Formula	Space group	Method	Result
hexagonal RhCoTa	P63/mmc	DFT (r2SCAN)	mean Bader charge (Ta) 1.39 e; mean Bader charge (Co) -0.54 e; mean Bader charge (Rh) -0.85 e
YCuSnSe3	P21/m	DFT (r2SCAN)	mean Bader charge (Y) 1.94 e; mean Bader charge (Cu) 0.30 e; mean Bader charge (Sn) 0.99 e; mean Bader charge (Se) -1.08 e
Hf8Sb2As	C2/m	DFT (r2SCAN)	mean Bader charge (Hf) 0.63 e; mean Bader charge (Sb) -1.64 e; mean Bader charge (As) -1.71 e
rhombohedral GaPdNiSr	R3m	DFT (r2SCAN)	mean Bader charge (Sr) 1.37 e; mean Bader charge (Ni) -0.46 e; mean Bader charge (Pd) -0.94 e; mean Bader charge (Ga) 0.03 e
triclinic C16H15NO3S	P-1	r2SCAN+rVV10	mean Bader charge (C) 0.05 e; mean Bader charge (H) 0.10 e; mean Bader charge (O) -1.30 e; mean Bader charge (N) -1.41 e; mean Bader charge (S) 3.12 e
C12H18Br6	P-1	r2SCAN+rVV10	mean Bader charge (C) 0.01 e; mean Bader charge (H) 0.05 e; mean Bader charge (Br) -0.17 e
trigonal TaZrInO6	P-31c	DFT (r2SCAN)	mean Bader charge (In) 2.06 e; mean Bader charge (Zr) 2.66 e; mean Bader charge (Ta) 3.00 e; mean Bader charge (O) -1.29 e
monoclinic Ti6CN	C2/m	DFT (r2SCAN)	mean Bader charge (Ti) 0.76 e; mean Bader charge (C) -2.49 e; mean Bader charge (N) -2.09 e
tetragonal IrRu2Nb	P4/mmm	DFT (r2SCAN)	mean Bader charge (Nb) 1.47 e; mean Bader charge (Ru) -0.28 e; mean Bader charge (Ir) -0.91 e
CaNi2Sn	R-3m	DFT (r2SCAN)	mean Bader charge (Ca) 1.40 e; mean Bader charge (Ni) -0.58 e; mean Bader charge (Sn) -0.24 e
In4CrCl6	P4/mnc	r2SCAN+U+rVV10	mean Bader charge (In) 0.78 e; mean Bader charge (Cr) 1.39 e; mean Bader charge (Cl) -0.75 e
tetragonal TiNF (titanium nitride fluoride)	P4/nmm	DFT (r2SCAN)	mean Bader charge (Ti) 2.20 e; mean Bader charge (N) -1.52 e; mean Bader charge (F) -0.67 e
Tl3LaO6	P21/m	DFT (r2SCAN)	mean Bader charge (Tl) 1.58 e; mean Bader charge (La) 2.12 e; mean Bader charge (O) -1.14 e
monoclinic Ag2NiY8	C2/m	DFT (r2SCAN)	mean Bader charge (Y) 1.06 e; mean Bader charge (Ni) -3.03 e; mean Bader charge (Ag) -2.73 e
Sr2Cu4AsP3	P-4m2	DFT (r2SCAN)	mean Bader charge (Sr) 1.41 e; mean Bader charge (Cu) 0.13 e; mean Bader charge (As) -0.48 e; mean Bader charge (P) -0.96 e
triclinic C2H15MgNO11S	P-1	r2SCAN+rVV10	mean Bader charge (N) -1.13 e; mean Bader charge (H) 0.54 e; mean Bader charge (Mg) 1.78 e; mean Bader charge (C) 1.03 e; mean Bader charge (O) -1.35 e; mean Bader charge (S) 4.07 e